DFT results

| Formula | Space group | Case | Method | Result |
|---|---|---|---|---|
| NdNi₄Cd | F4̄3m, #216 | - | PBEsol | lattice constant a 6.969 Å; density 9.646 g/cm³; mean distance to the nearest neighbour 2.592 Å |
| ZnTlAlSe3Te | P1 | -1% biaxial strain in the (001) plane | HSE06 | lattice constant a 5.660 Å; lattice constant b 5.685 Å; lattice constant c 7.135 Å; density 5.654 g/cm³; mean distance to the nearest neighbour 2.487 Å; shortest distance from Se to its first shell of neighbours 2.402 Å |